{"compound": "trigonal Nb₄AlGaC₂", "space_group": "P-3m1, no. 164", "system": "2 + 2 superlattice", "method": "DFT-PBE", "formation energy per atom [eV/atom]": -0.60}
{"compound": "HfTiGe2Si2", "space_group": "F222", "system": "1 + 1 superlattice", "method": "DFT-PBE", "average bond length from Hf to its 10 closest atoms [angstrom]": 2.805}
{"compound": "hexagonal Co₃Si₂", "space_group": "P-6m2, no. 187", "method": "r2SCAN+rVV10", "magnetic moment per atom [μB/atom]": 0.48}
{"compound": "Sb2SeTe2", "system": "sheet, two layers, parallel, Se over Sb", "method": "PET-OMat-S+D3(BJ) (machine-learned potential)", "interlayer binding energy of the bilayer [J/m2]": 0.359}
{"compound": "orthorhombic ZrSi₂CGe₂", "space_group": "Imm2, no. 44", "method": "DFT-PBEsol", "cell volume per atom [Å3/atom]": 18.5}
{"compound": "orthorhombic Rh₂SiGe", "space_group": "Pmc2₁, no. 26", "system": "1 + 1 superlattice", "method": "SevenNet-0 (machine-learned potential)", "formation energy per atom [eV/atom]": -0.69}
{"compound": "orthorhombic MgCd₃Se₂S₂", "space_group": "Cmm2, no. 35", "system": "1 + 1 superlattice", "method": "GLLB-SC", "harmonic mean of the directional hole effective masses [m0]": 0.509}
{"compound": "SnGeSeS", "space_group": "Pm", "system": "3 + 3 superlattice", "method": "DFT-PBE", "remark": "doubtful: differences from other cells or methods may come from unequal k-meshes, smearings or other settings", "calculated energy gap [eV]": 0.22}